## amorphous indium gallium zinc oxide with an atomic ratio of In:Ga:Zn = 4:1:1, metal atom (of those within 4 Å) whose 1s level changes most at interstitial H (charge +1)
r2SCAN results
remark: such values missed their lab check, which had only other elements; a learned potential made the glass; some sites aren't minima in HSE06; some sites include a lasting rearrangement of the glass
site-averaged magnitude of C_Q for ¹¹⁵In (13 sites with In in that position): 203 MHz
¹¹⁵In nuclear quadrupole coupling constant C_Q (absolute value, minimum over 13 indium sites): 79 MHz
¹¹⁵In C_Q magnitude (max. of 13 In sites): 321 MHz
1σ spread in the magnitude of C_Q(¹¹⁵In) across 13 In sites: 80 MHz
6-site mean of the magnitude of C_Q = eQV_zz/h for In-115 bound to 5 O: 237 MHz
7-site mean of the magnitude of C_Q = eQV_zz/h for In-115 bound to 6 O: 174 MHz

## amorphous InGaZnO4 of low density (5.24 g/cm³), metal atom (of those within 4 Å) whose 1s level changes most at an O vacancy (charge +2)
r2SCAN results
remark: such values missed their lab check, which had only other elements; a learned potential made the glass; some sites aren't minima in HSE06; some sites include a lasting rearrangement of the glass
site-averaged magnitude of C_Q for ¹¹⁵In (5 sites with In in that position): 390 MHz
¹¹⁵In nuclear quadrupole coupling constant C_Q (absolute value, minimum over 5 indium sites): 287 MHz
¹¹⁵In C_Q magnitude (max. of 5 In sites): 665 MHz
1σ spread in the magnitude of C_Q(¹¹⁵In) across 5 In sites: 157 MHz

## non-crystalline In<sub>2</sub>O<sub>3</sub>, metal with a share of the trapped electrons at interstitial H (charge -1; with two electrons trapped on metals)
LAK on r²SCAN geometries results
remark: such values missed their lab check, which had only other elements; a learned potential made the glass; most sites may ionize in a larger cell; some sites aren't minima in HSE06; most sites include a lasting rearrangement of the glass; most sites are probably less stable than at charge +1
5-site mean of the magnitude of C_Q = eQV_zz/h for In-115 bound to 5 O: 170 MHz

## amorphous indium gallium zinc oxide with an atomic ratio of In:Ga:Zn = 3:2:1, metal with a share of the trapped electrons at an O vacancy (charge 0)
r2SCAN results
remark: such values missed their lab check, which had only other elements; a learned potential made the glass; some sites may ionize in a larger cell; some sites aren't minima in HSE06
site-averaged magnitude of C_Q for ¹¹⁵In (9 sites with In in that position): 248 MHz
¹¹⁵In nuclear quadrupole coupling constant C_Q (absolute value, minimum over 9 indium sites): 152 MHz
¹¹⁵In C_Q magnitude (max. of 9 In sites): 349 MHz
1σ spread in the magnitude of C_Q(¹¹⁵In) across 9 In sites: 74 MHz

## amorphous indium gallium zinc oxide with an atomic ratio of In:Ga:Zn = 5:1:6, metal atom (of those within 4 Å) whose 1s level changes most at interstitial H (charge +1)
LAK on r²SCAN geometries results
remark: such values missed their lab check, which had only other elements; a learned potential made the glass; some sites include a lasting rearrangement of the glass
site-averaged magnitude of C_Q for ¹¹⁵In (8 sites with In in that position): 210 MHz
¹¹⁵In nuclear quadrupole coupling constant C_Q (absolute value, minimum over 8 indium sites): 124 MHz
¹¹⁵In C_Q magnitude (max. of 8 In sites): 280 MHz
1σ spread in the magnitude of C_Q(¹¹⁵In) across 8 In sites: 63 MHz

## a-In-Ga-O (cation ratio In:Ga = 3:1), metal with a share of the trapped electrons at interstitial H (charge -1; with two electrons trapped on metals)
r2SCAN results
remark: such values missed their lab check, which had only other elements; a learned potential made the glass; most sites may ionize in a larger cell; some sites aren't minima in HSE06; some sites include a lasting rearrangement of the glass; most sites are probably less stable than at charge +1
site-averaged magnitude of C_Q for ¹¹⁵In (25 sites with In in that position): 249 MHz
¹¹⁵In nuclear quadrupole coupling constant C_Q (absolute value, minimum over 25 indium sites): 67 MHz
¹¹⁵In C_Q magnitude (max. of 25 In sites): 518 MHz
1σ spread in the magnitude of C_Q(¹¹⁵In) across 25 In sites: 106 MHz
5-site mean of the magnitude of C_Q = eQV_zz/h for In-115 bound to 3 O: 338 MHz
13-site mean of the magnitude of C_Q = eQV_zz/h for In-115 bound to 4 O: 246 MHz

## a-In-Ga-O (cation ratio In:Ga = 1:1), metal with a share of the trapped electrons at interstitial H (charge -1; with two electrons trapped on metals)
r2SCAN results
remark: such values missed their lab check, which had only other elements; a learned potential made the glass; some sites may ionize in a larger cell; some sites aren't minima in HSE06; most sites include a lasting rearrangement of the glass; most sites are probably less stable than at charge +1
8-site mean of the magnitude of C_Q = eQV_zz/h for In-115 bound to 5 O: 256 MHz

## amorphous In-Ga-Zn oxide (In:Ga:Zn = 1:4:1), metal with a share of the trapped electrons at an O vacancy holding one H (charge -1; with two electrons trapped on metals)
LAK on r²SCAN geometries results
remark: such values missed their lab check, which had only other elements; a learned potential made the glass; some sites include a lasting rearrangement of the glass; most sites are probably less stable than at charge +1
site-averaged magnitude of C_Q for ¹¹⁵In (4 sites with In in that position): 313 MHz
¹¹⁵In nuclear quadrupole coupling constant C_Q (absolute value, minimum over 4 indium sites): 145 MHz
¹¹⁵In C_Q magnitude (max. of 4 In sites): 525 MHz
1σ spread in the magnitude of C_Q(¹¹⁵In) across 4 In sites: 158 MHz

## amorphous indium gallium zinc oxide with an atomic ratio of In:Ga:Zn = 1:2:1, metal atom (of those within 4 Å) whose 1s level changes most at an O vacancy (charge +2)
LAK on r²SCAN geometries results
remark: such values missed their lab check, which had only other elements; a learned potential made the glass; some sites include a lasting rearrangement of the glass
site-averaged magnitude of C_Q for ¹¹⁵In (4 sites with In in that position): 221 MHz
¹¹⁵In nuclear quadrupole coupling constant C_Q (absolute value, minimum over 4 indium sites): 154 MHz
¹¹⁵In C_Q magnitude (max. of 4 In sites): 308 MHz
1σ spread in the magnitude of C_Q(¹¹⁵In) across 4 In sites: 66 MHz

## amorphous indium gallium zinc oxide with an atomic ratio of In:Ga:Zn = 2:1:2, nearest metal to an H on metal at an O vacancy holding one H (charge -1; with two electrons trapped on metals)
LAK on r²SCAN geometries results
remark: such values missed their lab check, which had only other elements; a learned potential made the glass; most sites may ionize in a larger cell; some sites aren't minima in HSE06; some sites include a lasting rearrangement of the glass; most sites are probably less stable than at charge +1
site-averaged magnitude of C_Q for ¹¹⁵In (5 sites with In in that position): 293 MHz
¹¹⁵In nuclear quadrupole coupling constant C_Q (absolute value, minimum over 5 indium sites): 175 MHz
¹¹⁵In C_Q magnitude (max. of 5 In sites): 495 MHz
1σ spread in the magnitude of C_Q(¹¹⁵In) across 5 In sites: 134 MHz

## amorphous indium gallium zinc oxide with an atomic ratio of In:Ga:Zn = 10:1:1, metal atom (of those within 4 Å) whose 1s level changes most at interstitial H (charge +1)
HSE06 on r²SCAN geometries results
remark: such values missed their lab check, which had only other elements; a learned potential made the glass; some sites aren't minima in HSE06; some sites include a lasting rearrangement of the glass
site-averaged magnitude of C_Q for ¹¹⁵In (10 sites with In in that position): 205 MHz
¹¹⁵In nuclear quadrupole coupling constant C_Q (absolute value, minimum over 10 indium sites): 79 MHz
¹¹⁵In C_Q magnitude (max. of 10 In sites): 301 MHz
1σ spread in the magnitude of C_Q(¹¹⁵In) across 10 In sites: 82 MHz
3-site mean of the magnitude of C_Q = eQV_zz/h for In-115 bound to 5 O: 258 MHz
6-site mean of the magnitude of C_Q = eQV_zz/h for In-115 bound to 6 O: 173 MHz